Computed values

According to PBE+D4, Al2PAs in P-4m2 has an energy relative to the Cm structure of -0.41 meV/atom. At the PBE level, 4H-SiC in P63mc (+0.8% biaxial strain in the (0001) plane) shows a lattice constant a of 3.119 Å, a lattice constant c of 10.11 Å, a density of 3.126 g/cm³, a mean distance to the nearest neighbour of 1.903 Å, a shortest distance from Si to its first shell of neighbours of 1.900 Å and a longest distance from Si to its first shell of neighbours of 1.907 Å. Experiment gives unstrained SiC (4H, P63mc) a = 3.08 Å (may contain about 1 at% Al, X-ray diffraction) and a density of 3.2 g/cm³. According to PBE, filled skutterudite LaFe4P12 (under uniaxial strain of -2.4% in the [111] direction, other dimensions fixed) has a mean distance to the nearest neighbour of 2.277 Å, a shortest distance from P to its first shell of neighbours of 2.226 Å and a longest distance from P to its first shell of neighbours of 2.366 Å. According to WC, Cr3Fe3Sn2 in P-6m2, hexagonal (+2% [0001] uniaxial strain) has a net moment of 0.9 μB per atom. According to PBE+D4, BaAlGaO3F2 in P-62c has a calculated smallest direct gap of 4.170 eV. According to PBE, SnCdZn2O4 in Pm, monoclinic has a volume of 14 Å³ per atom. According to r2SCAN0, BaPbTi2O6 in P4mm has a calculated band gap of 4.3 eV. According to r2SCAN+rVV10, ScPb2SbO6 in P4/mmm, tetragonal has a calculated smallest direct gap of 2.743 eV. According to SevenNet-l3i5 (machine-learned potential), Mg2TiGeO6 in R3, rhombohedral (remark: without LO-TO splitting) has a top optical phonon of 676 cm⁻¹. According to PBE, ordered Ba0.5Sr0.5ZrO3 in P4/mmm, tetragonal (+2.4% [001] uniaxial strain) has an energy relative to the unstrained cell of 6.357 meV/atom and a uniaxial stress, positive in tension of 5.741 GPa. At the r2SCAN level, Rb2MnS2 in Ibam, orthorhombic (remark: not the ground state) shows a largest spin moment on one atom of 4.220 μB. According to PBEsol, Al2Ti in Immm, orthorhombic (fixed Al2Cu cell) has a calculated band gap of 0.0 eV. At the PET-OMat-S (machine-learned potential) level, Sr2FeI6 in Fm-3m shows a volume of 36 Å³ per atom. According to TPSS, Cd3SeTe2 in P3m1 (+1% uniaxial strain along [1-100]) (remark: doubtful: it includes the strain energy of another functional's geometry) has an energy relative to the unstrained cell of 0.498 meV/atom. According to WC, a 2D form of MoTe2 has a calculated smallest direct gap of 1.096 eV. At the PBEsol level, ordered Ge0.5Si2.5N4 in Pm, monoclinic ((010) in-plane biaxial strain of +2.4%, no out-of-plane cell relaxation) (remark: doubtful) shows a hole mass (harmonic mean over directions) of 1.297 m_e and an energy relative to the unstrained cell of 20.17 meV/atom.